First-principles data

crystal	space group	method	remark	result	experiment
tetragonal PtRh	P4/mmm, No. 123	r²SCAN	-	ρ 17.07 g cm⁻³; average nearest-neighbor distance ⟨d_NN⟩ 2.736 Å; lattice parameter a 2.739 Å; unit-cell parameter c 3.865 Å; mean bond length between the Rh site and its 12 nearest neighbours 2.737 Å	-
cubic Ca₂CdTeO₆	Fm-3m, No. 225	HSE	-	ρ 5.136 g cm⁻³; average nearest-neighbor distance ⟨d_NN⟩ 2.116 Å; lattice parameter a 8.134 Å; mean bond length between the Ca site and its 12 nearest neighbours 2.880 Å	-
monoclinic Au₂CaSnSe₂Te₂	C2, No. 5	r²SCAN	doubtful: the cells may differ in a second way, such as a distortion that only some of them made, so their differences needn't come from the stated change	ρ 6.299 g cm⁻³; lattice parameter a 14.58 Å; cell length b 5.554 Å; unit-cell parameter c 6.948 Å; lattice angle β of the conventional cell 115.2 °	-
cubic IrRuCuAl	F-43m, No. 216	r²SCAN	-	ρ 12.20 g cm⁻³; average nearest-neighbor distance ⟨d_NN⟩ 2.569 Å; lattice parameter a 5.934 Å; mean bond length between the Ru site and its 8 nearest neighbours 2.569 Å	-
monoclinic Na₂Ga₂S₃Se	C2, No. 5	HSE	-	ρ 3.123 g cm⁻³; average nearest-neighbor distance ⟨d_NN⟩ 2.420 Å; lattice parameter a 11.30 Å; cell length b 6.324 Å; unit-cell parameter c 6.404 Å; lattice angle β of the conventional cell 123.1 °	-
hexagonal Ta₂N	P6₃/mmc, No. 194	r²SCAN	-	ρ 15.53 g cm⁻³; average nearest-neighbor distance ⟨d_NN⟩ 2.225 Å; lattice parameter a 2.933 Å; unit-cell parameter c 10.79 Å; mean bond length between the Ta site and its 3 nearest neighbours 2.225 Å	Ta2N (hexagonal): density 15.81 g/cm³
hexagonal LiTaO₂	P6₃/mmc, No. 194	r²SCAN	-	ρ 9.612 g cm⁻³; average nearest-neighbor distance ⟨d_NN⟩ 2.114 Å; lattice parameter a 2.894 Å; unit-cell parameter c 10.47 Å; mean bond length between the Ta site and its 6 nearest neighbours 2.141 Å	-
tetragonal SrCa₃Ga₂	P4mm, No. 99	r²SCAN	-	ρ 3.023 g cm⁻³; average nearest-neighbor distance ⟨d_NN⟩ 3.179 Å; lattice parameter a 3.762 Å; unit-cell parameter c 13.48 Å; mean bond length between the Ga site and its 8 nearest neighbours 3.204 Å	-
monoclinic GaSb₃Se₃Te₃	Pm, No. 6	r2SCAN+rVV10	-	ρ 6.080 g cm⁻³; average nearest-neighbor distance ⟨d_NN⟩ 2.739 Å; lattice parameter a 7.092 Å; cell length b 4.046 Å; unit-cell parameter c 10.21 Å; lattice angle β of the conventional cell 100.5 °	-
L12 Cu₃Pt	-	r²SCAN	-	ρ 12.80 g cm⁻³; average nearest-neighbor distance ⟨d_NN⟩ 2.605 Å; lattice parameter a 3.685 Å; mean bond length between the Pt site and its 12 nearest neighbours 2.605 Å	a = 3.682 Å (ordered Cu3Au type)
hexagonal Ir₃Ni₃Ge₂Si	P-62m, No. 189	r²SCAN	-	ρ 13.41 g cm⁻³; average nearest-neighbor distance ⟨d_NN⟩ 2.339 Å; lattice parameter a 5.987 Å; unit-cell parameter c 3.695 Å; mean bond length between the Ir site and its 11 nearest neighbours 2.689 Å	-
monoclinic SbTeSe₄	P2/m, No. 10	r²SCAN	-	ρ 5.775 g cm⁻³; average nearest-neighbor distance ⟨d_NN⟩ 2.685 Å; lattice parameter a 5.414 Å; cell length b 3.988 Å; unit-cell parameter c 7.557 Å; lattice angle β of the conventional cell 95.05 °	-
CdZnS2	Pmn21	r²SCAN	-	ρ 4.505 g cm⁻³; average nearest-neighbor distance ⟨d_NN⟩ 2.383 Å; lattice parameter a 3.955 Å; cell length b 6.983 Å; unit-cell parameter c 6.458 Å; mean bond length between the S site and its 4 nearest neighbours 2.443 Å	-
BeHg3Te4	P-43m	r²SCAN	-	ρ 7.321 g cm⁻³; average nearest-neighbor distance ⟨d_NN⟩ 2.620 Å; lattice parameter a 6.335 Å; mean bond length between the Be site and its 4 nearest neighbours 2.490 Å	-
orthorhombic KRbMg₂Ag₂Te₄	C222, No. 21	HSE	-	ρ 4.665 g cm⁻³; average nearest-neighbor distance ⟨d_NN⟩ 3.059 Å; lattice parameter a 6.426 Å; cell length b 15.51 Å; unit-cell parameter c 6.424 Å; avg. distance from Rb to its 8 NNs 3.861 Å	-
rhombohedral Ge₃Sn	R3m, No. 160	GGA-PBEsol	-	ρ 5.431 g cm⁻³; average nearest-neighbor distance ⟨d_NN⟩ 2.507 Å; lattice parameter a 4.171 Å; unit-cell parameter c 20.49 Å; mean bond length between the Sn site and its 4 nearest neighbours 2.608 Å	-